DFT results

shorted BaTiO₃-based FeCAP (P4mm phase, (001) orientation) with Pd(001) electrodes, 17 cation planes thick, ending in TiO2, fcc Pd strained to fit the film, abrupt single-domain model, planes counted from the interface that the polarization points away from by r²SCAN+rVV10 (remark: not checked against measurements) → out-of-plane polar cation–anion displacement in cation layer 7 0.11 angstrom, out-of-plane polar cation–anion displacement in cation layer 8 0.09 angstrom, out-of-plane polar cation–anion displacement in cation layer 9 0.10 angstrom, out-of-plane polar cation–anion displacement in cation layer 10 0.09 angstrom, out-of-plane polar cation–anion displacement in cation layer 11 0.11 angstrom, out-of-plane polar cation–anion displacement in cation layer 12 0.08 angstrom
Al at the (21-31) twin boundary in hcp Ru, substituting for Ru, 3.21 solute atoms per nm² by PBEsol + Landauer transport (remark: the same calculation in r2SCAN missed its lab check on pure metals' clean boundaries; may not be converged) → increase in resistance-area product over the clean boundary 0.177 fΩ m², area-normalized resistance 0.943 fΩ m², mean electron reflectance 58.7 %, area-normalised Landauer conductance, G/A 0.6223 ×10¹⁵ S/m²
(001)-oriented o-Hf₀.₅Zr₀.₅O₂ (Pca2_1) between two shorted LaNiO₃(001) electrodes terminated by NiO₂ planes, 8 cation planes thick, ordered alloy, cubic perovskite LaNiO3 strained to fit the film, abrupt single-domain model, polarization counted from cubic fluorite by PBEsol on r²SCAN+rVV10 geometries (remark: the same calculation in r2SCAN+rVV10 missed its lab check; the electrode is strained by up to 6.2%; an electrode reconstructed; a band edge is near the Fermi level in r2SCAN+rVV10, so carriers may spill into the film; includes any change in the interface's bonding) → change in electron Schottky barrier height on polarization reversal (P away from minus toward the electrode) 0.24 eV
aluminum (Fm-3m), brittle cleavage along a (111) sheet of Ir solutes occupying Al lattice sites, Ir areal density 3.63 nm⁻², i.e. 1 per 4 in-plane primitive cells, uncharged cell, interlayer spacing 2.30 Å at the cut by RPBE on rescaled r²SCAN geometries (remark: not checked against measurements) → relaxed work of separation W_sep (both surfaces combined) 1.637 J/m2
gas-phase reaction GaMe2(OiPr) → GaMe2(OH) + propene by ωB97M(2)//PBE0-D3(BJ) (remark: not checked against measurements) → heat of reaction at 298 K (ΔH, negative if exothermic) 61.0 kJ mol⁻¹
dissociative electron attachment to gas-phase WF(OH) yielding F⁻ and W(OH) by CCSD(T)//ωB97X-D3(BJ) (remark: not checked against measurements; a ground state's spin is unsure) → minimum energy thermochemically required for the reaction at 0 K 2.94 eV
otherwise H-covered Ge(001)-2×1, reaction Cl* + H* → HCl(g) (recombinative desorption) with one atom from each of two neighbouring top atoms that aren't dimerised (GeH-Cl and SnH-H), 2.56 nm² cell by HSE06-D3(BJ)//r²SCAN+rVV10 with a ωB97M-V cluster correction (remark: r2SCAN+rVV10 missed its lab check on barriers; a lower path may exist) → Ea 1.94 eV, reverse barrier from the adsorbed products 1.76 eV
α-quartz silica (P3₂21), Hg-on-Si substitution, total magnetization (μB): 0 for q = 0, 1 for q = -1, metastable minimum for q = 0 by DFT (r2SCAN) (remark: a lower electronic state was found; such energies were too low in their lab check) → vertical transition energy for radiative electron capture, initial charge state 0 3.76 eV, vertical absorption energy for exciting an electron from the defect at charge -1 to the conduction band 5.78 eV, vertical optical emission energy, defect to valence band, charge -1 before capture 0.83 eV, vertical valence-band-to-defect transition energy, initial charge 0 2.84 eV
NH₂OH + Si(OH)(NHSiH₃)₃ → Si(OH)(ONH₂)(NHSiH₃)₂ + SiH₃(NH₂) (in water), solutes in molecular (undissociated) form, 1 M in pure water, implicit solvation only by LC-ωPBE-D3(BJ)/SMD//B3LYP-D4 (remark: checked against only a few measurements) → free energy of reaction ΔGr (T = 25 °C) -17.0 kJ mol⁻¹
an isolated pair of neutral Ag and Ba atoms, lowest electronic state found, head-on collision, by centre-of-mass energy by scalar-relativistic LDA (remark: not checked against measurements) → minimum internuclear distance at a collision energy of 1 eV 2.097 angstrom, minimum internuclear distance at a collision energy of 3 eV 1.971 angstrom, minimum internuclear distance at a collision energy of 10 eV 1.749 angstrom, minimum internuclear distance at a collision energy of 30 eV 1.502 angstrom, minimum internuclear distance at a collision energy of 100 eV 1.223 angstrom, minimum internuclear distance at a collision energy of 300 eV 0.983 angstrom
overall reaction Mo(CH₂CHCHCH₂)₃(g) + 8 O₃(g) → Mo(s) + 12 CO₂(g) + 9 H₂(g) by CCSD(T) with measured sublimation enthalpies → reaction enthalpy at 298 K -64.69 eV
reaction Zn(Me-amd)* → Zn* + Me-amd* on Ir(111), Me-amd: N,N'-dimethylacetamidinate by harmonic transition-state theory on RPBE//rev-vdW-DF2 (remark: no saddle was found on the path) → base-10 logarithm of the forward reaction rate constant in s⁻¹ at 200 °C 13.0, base-10 logarithm of the forward reaction rate constant in s⁻¹ at 300 °C 13.1, base-10 logarithm of the forward reaction rate constant in s⁻¹ at 400 °C 13.1, log10 of the reverse rate constant in s⁻¹ at 300 °C, per site at unit coverages 8.6
single O-for-Si substitution 5.4 Å under the terminating Sc plane of ScSi(010), axes c < a < b, O relaxes off the site by rev-vdW-DF2 → O height above the topmost atoms of the clean surface -4.48 angstrom, deviation of the oxygen atom from the regular lattice position 1.13 angstrom, d_min(O–Sc) 1.98 angstrom, Bader charge on O -1.34 e, maximum atomic displacement d_max in the host 0.19 angstrom
wurtzite Al₀.₆₇Sc₀.₃₃N with 8.33% of the anions replaced by P, zero external stress, single Al₃₂Sc₁₆P₄N₄₄ SQS cell, concerted ferroelectric switching via layered hexagonal geometry by DFT-PBEsol (remark: the same calculation in r2SCAN+rVV10 missed its lab check; real films switch at far lower fields) → Ec,int from the path's maximum slope, forward direction 18.3 MV/cm, intrinsic Ec from the steepest slope of the path (backward) 17.7 MV/cm
Hf(NEtMe)4 adsorbed on bare InP(110), adsorbed as the whole molecule, 0.68 per square nanometre by rev-vdW-DF2//r²SCAN+rVV10 (remark: the same calculation in r2SCAN+rVV10 missed its lab check) → adsorption energy E_ads (negative = exothermic) -1.70 eV
the gas-phase dissociative electron attachment e⁻ + SiF4(PMe3) → SiF4⁻ + PMe3 by r²SCAN-D4//ωB97X-D3(BJ) (remark: not checked against measurements) → minimum energy thermochemically required for the reaction at 0 K 0.50 eV
amorphous In-Ga oxide (In:Ga = 1:1), O atom (bonded to 3 In; 3.30 Å from the defect) at interstitial H (charge -1; as H on metal; nearest metals In at 1.7 Å, In at 2.0 Å, Ga at 3.2 Å, Ga at 3.5 Å and In at 3.5 Å) by LAK on r²SCAN geometries (remark: such values missed their lab check; a learned potential made the glass; usually not the lowest form at this charge; includes a lasting rearrangement of the glass) → ¹⁷O quadrupole coupling C_Q (eQV_zz/h) 3.98 MHz
amorphous InGaZnO4, O atom (bonded to 1 In, 1 Ga and 1 Zn; 3.65 Å from the defect) at interstitial H (charge +1; as a hydroxyl; nearest metals Ga at 2.4 Å, Ga at 2.6 Å, In at 2.7 Å, In at 2.8 Å and In at 2.8 Å) by DFT (r2SCAN) (remark: not checked against measurements; a learned potential made the glass; without the cell's charged background, about 0.2 eV higher per unit of positive charge; with the core hole its sign may differ) → ΔEB(O 1s, initial state) with respect to the pristine-film O average -0.61 eV, O 1s binding energy shift in the initial-state approximation, relative to the same atom without the defect 0.09 eV
silicon carbide (P6₃mc), 4H, tensile loading ∥ [0001], uniaxial stress state by DFT (r2SCAN) → transverse strain perpendicular to the loading direction and to [2-1-10] at 1% tensile strain -0.1 %, transverse strain perpendicular to the loading direction and to [2-1-10] at 2.5% tensile strain -0.2 %, transverse strain perpendicular to the loading direction and to [2-1-10] at 5% tensile strain -0.3 %, transverse strain perpendicular to the loading direction and to [2-1-10] at 7.5% tensile strain -0.4 %, transverse strain perpendicular to the loading direction and to [2-1-10] at 10% tensile strain -0.4 %, transverse strain perpendicular to the loading direction and to [2-1-10] at 12.5% tensile strain -0.4 %
inward diffusion of F at the Al-terminated γ-TiAl(110) surface, indices of the four-atom cell, 1.5 F atoms/nm², from its most stable site up to 2.15 Å deep to that 2.15 to 5 Å deep by BEEF-vdW + harmonic transition-state theory on rescaled rev-vdW-DF2 geometries and vibrations (remark: not checked against measurements) → log₁₀[k(200 °C)/s⁻¹] 6.5, log₁₀[k(300 °C)/s⁻¹] 7.6, log₁₀[k(400 °C)/s⁻¹] 8.4
V_O defect in the interface region of a-HfO₂ on a-In₂O₃, 6.5 Å into the amorphous In2O3 from interface 1, total charge 0, reaction: the O vacancy + H2 → 2 H on its cations by r²SCAN + transition-state theory with a kT/h prefactor (remark: one path at one site in one model; more than one step, with one saddle converged; not checked against measurements) → log10 of the backward rate constant in s⁻¹, including ZPE correction, at 125 °C 5.1, log10 of the backward rate constant in s⁻¹, including ZPE correction, at 400 °C 8.6
hydroxylated (001) surface of anatase TiO₂ with 4.7 terminal OH groups per nm², N atom (in C8H25HfN4; bonded to 2 C and Hf, and to Ti of the surface) of reacted Hf(NMe2)4 (turned into C8H25HfN4 (with H from the slab, on O and Ti)), θ = 0.78 nm⁻² by HSE06 ΔSCF on r²SCAN+rVV10 geometries (remark: not checked against measurements; the real surface's full reconstruction is left out; other products may be lower) → N 1s binding energy shift relative to N bonded to 2 C and one Hf in gas-phase TDMAH 0.30 eV
wz-AlN containing Mg and Zr at overall cation-site fractions of 25% and 25%, with the dopants filling consecutive (0001) cation layers in turn, supercell of Al₂₄Mg₁₂Zr₁₂N₄₈, σij = 0 for all components by r²SCAN+rVV10 → basal-plane static dielectric constant at fixed strain 10.21, ε∥(0) for E ∥ c at fixed strain 11.21
the aqueous cleavage of the Si-O bond of Si(OSiH3)3-OH (a cluster model of SiO2) by H3PO4 with H3O⁺, 3 further explicit waters, etchant at 1 mol/L, its parts already together, associative path by PBE0-D3(BJ)/SMD//B3LYP-D4 (remark: this method missed its lab check) → relative Gibbs energy of the pre-reactive complex (25 °C, separated reactants as zero) 17.3 kJ mol⁻¹, Gibbs free energy of the first transition state (Si-O bond formation and H transfer) relative to the separated reactants at 25 °C 59.6 kJ mol⁻¹, free energy of the adduct intermediate relative to the isolated reactants at 25 °C 58.1 kJ mol⁻¹, G(product complex) − G(separated reactants) at 25 °C 2.9 kJ mol⁻¹